Computed values

compound & system & method & remark & result \\
\hline
substrate-free ZrO2 film with a thickness of 6 cation layers, cut parallel to the (001) plane of the polar Pca21 crystal & polar axis along c, under +3% biaxial strain, 1 OH⁻ adsorbed on the positive surface and 1 H⁺ on the negative surface per 28 Å² cell & HSE06 on r2SCAN+rVV10 geometries & not checked against measurements; sensitive to the arrangement of H; the k-mesh can miss a band edge & ionization potential of the positively poled surface 7.49 eV; IP (P⁻ surface) 6.95 eV; χ (P⁺ surface) 2.48 eV; EA of the negatively polarized surface 1.94 eV; calculated band gap E_g (counting any surface states) 5.01 eV \\
substrate-free Hf0.5Zr0.5O2 film with a thickness of 8 cation layers, cut parallel to the (110) plane of the polar Pca21 crystal & polar along c, Hf and Zr ordered in alternate layers, after adsorption of 4 H2O on each face of the 37 Å² cell & r2SCAN+rVV10 & the same calculation in HSE06 missed its lab check; some molecules are loosely bound and turn easily; sensitive to the arrangement of H; the k-mesh can miss a band edge & E_vac − E_VBM(bulk) averaged over both surfaces 6.79 eV \\
a free-standing (01-11) film of 6 cation layers cut from hexagonal (P-3m1) La2O3 & indexed on a 3.9 × 3.9 × 6.1 Å cell, bare & one-shot HSE06 on r2SCAN+rVV10 orbitals and geometries & not checked against measurements; the k-mesh can miss a band edge & E_vac − E_VBM averaged over both surfaces 5.77 eV; electron affinity referenced to the mean vacuum level of the two surfaces 1.01 eV; calculated band gap E_g (counting any surface states) 4.76 eV \\
substrate-free HfO2 film with a thickness of 3 cation layers, cut parallel to the (110) plane of the polar Pca21 crystal & polar along c, both faces bare & r2SCAN+rVV10 & not checked against measurements; it may have no barrier to the lower form; only metastable; the k-mesh can miss a band edge & E_vac − E_VBM averaged over both surfaces 5.12 eV; electron affinity referenced to the mean vacuum level of the two surfaces 1.89 eV; calculated band gap E_g (counting any surface states) 3.23 eV \\
substrate-free ultrathin film of anatase-type TiO2 (parent space group I41/amd, (112) orientation, 6 cation layers) & 1 O replaced by 2 Cl apiece on each surface per 29 Å² cell & r2SCAN+rVV10 & not checked against measurements; the k-mesh can miss a band edge & E_vac − E_VBM averaged over both surfaces 8.05 eV; electron affinity referenced to the mean vacuum level of the two surfaces 5.98 eV; calculated band gap E_g (counting any surface states) 2.06 eV \\
unsupported (001) nanosheet of 6 cation layers taken from the θ polymorph of Al2O3 (C2/m) & indexed on a 11.8 × 2.9 × 5.6 Å cell, 2×1 cell, with 2 × (O replaced by NH) on each face per 34 Å² cell & one-shot HSE06 on r2SCAN+rVV10 orbitals and geometries & not checked against measurements; sensitive to the arrangement of H; the k-mesh can miss a band edge & E_vac − E_VBM averaged over both surfaces 7.26 eV; electron affinity referenced to the mean vacuum level of the two surfaces 1.63 eV; calculated band gap E_g (counting any surface states) 5.63 eV \\
freestanding 2-cation-layer (-201) slab cleaved from bulk C2/m β-Ga2O3 & Miller indices referred to a 12.2 × 3.0 × 5.8 Å cell, clean surface & HSE06 on r2SCAN+rVV10 geometries & not checked against measurements; the film left that phase as it relaxed, and what it became depends on the search; the k-mesh can miss a band edge & depth of the valence band maximum below the higher of the two surface vacuum levels 9.10 eV; IP (surface with the lower vacuum level) 7.74 eV; electron affinity of the surface with the higher vacuum level 5.32 eV; electron affinity of the surface with the lower vacuum level 3.96 eV; calculated band gap E_g (counting any surface states) 3.78 eV \\